Computed values

Crystal & System & Method & Remark & Weakening of adsorption relative to the clean surface (positive if weaker) [eV] \\
\hline
Mo((CH3)3CN)2Cl2 adsorbed on Mo(110) precovered with 2.3 (CH3)3CN per nm² & 1.75 nm² cell & r²SCAN+rVV10//rev-vdW-DF2 & the same calculation in rev-vdW-DF2 missed its lab check on clean surfaces; it may split as it lands; an adsorbed state may be short-lived & 1.98 \\
CH$_{2}$ adsorbed on the MeCp-precovered Ir(111) surface (1.9 MeCp/nm²) & lateral cell area: 1.61 nm² & r²SCAN+rVV10//rev-vdW-DF2 & the same calculation in rev-vdW-DF2 missed its lab check on clean surfaces; an adsorbed state may be short-lived; the clean surface's cell may differ in width & 0.12 \\